- AgSbO3/La0.5Y0.5Al0.5Sc0.5O3 on La0.5Y0.5Al0.5Sc0.5O3(001): a dielectric-dependent hybrid + SOC valence band offset (AgSbO$_3$ relative to La$_{0.5}$Y$_{0.5}$Al$_{0.5}$Sc$_{0.5}$O$_3$) 0.807 eV, computed bandgap of AgSbO$_3$ 1.071 eV, computed bandgap of La$_{0.5}$Y$_{0.5}$Al$_{0.5}$Sc$_{0.5}$O$_3$ 6.740 eV
- BaHf$_x$Ti$_{1-x}$O$_3$ (x = 0.25)/PbHf$_x$Ti$_{1-x}$O$_3$ (x = 0.25) heterostructure grown on PbHf$_{0.25}$Ti$_{0.75}$O$_3$(001): a dielectric-dependent hybrid + SOC valence band offset (BaHf$_{0.25}$Ti$_{0.75}$O$_3$ relative to PbHf$_{0.25}$Ti$_{0.75}$O$_3$) -0.975 eV, computed bandgap of BaHf$_{0.25}$Ti$_{0.75}$O$_3$ 3.470 eV, computed bandgap of PbHf$_{0.25}$Ti$_{0.75}$O$_3$ 2.509 eV
- β-(Al$_x$Ga$_{1-x}$)$_2$O$_3$ (x = 0.125)/β-AlGaO$_3$ heterostructure grown on β-AlGaO$_3$($\bar{2}$01): a dielectric-dependent hybrid + SOC (remark: this method failed a lab check: barrier for holes) valence band offset (β-Al$_{0.25}$Ga$_{1.75}$O$_3$ relative to β-AlGaO$_3$) 0.201 eV
- ZnSe/GaAs$_{1-x}$P$_x$ (x = 0.1875) heterostructure grown on Ge(110): HSE06 + SOC valence band offset (ZnSe relative to GaAs$_{0.8125}$P$_{0.1875}$) -0.887 eV, computed bandgap of ZnSe 2.319 eV, computed bandgap of GaAs$_{0.8125}$P$_{0.1875}$ 1.440 eV
- KNbO$_3$/LaAl$_x$Sc$_{1-x}$O$_3$ (x = 0.25) heterostructure grown on SrHfO$_3$(001): a dielectric-dependent hybrid + SOC valence band offset (KNbO$_3$ relative to LaAl$_{0.25}$Sc$_{0.75}$O$_3$) 0.296 eV, computed bandgap of KNbO$_3$ 2.716 eV, computed bandgap of LaAl$_{0.25}$Sc$_{0.75}$O$_3$ 6.186 eV
- Si$_{1-x}$Ge$_x$ (x = 0.875)/In$_{0.125}$Ga$_{0.875}$As$_{0.875}$P$_{0.125}$ heterostructure grown on GaAs(110): HSE06 + SOC valence band offset (Si$_{0.125}$Ge$_{0.875}$ relative to In$_{0.125}$Ga$_{0.875}$As$_{0.875}$P$_{0.125}$) 0.492 eV, computed bandgap of Si$_{0.125}$Ge$_{0.875}$ 0.764 eV, computed bandgap of In$_{0.125}$Ga$_{0.875}$As$_{0.875}$P$_{0.125}$ 1.231 eV
- Al$_{0.5}$Ga$_{0.5}$As$_{0.5}$P$_{0.5}$/Ge heterostructure grown on GaAs(110): HSE06 + SOC valence band offset (Al$_{0.5}$Ga$_{0.5}$As$_{0.5}$P$_{0.5}$ relative to Ge) -1.068 eV, computed bandgap of Al$_{0.5}$Ga$_{0.5}$As$_{0.5}$P$_{0.5}$ 1.983 eV, computed bandgap of Ge 0.711 eV
- LaScO$_3$/KNbO$_3$ heterostructure grown on LaScO$_3$(001): a dielectric-dependent hybrid + SOC valence band offset (LaScO$_3$ relative to KNbO$_3$) -0.278 eV, computed bandgap of LaScO$_3$ 6.168 eV, computed bandgap of KNbO$_3$ 2.785 eV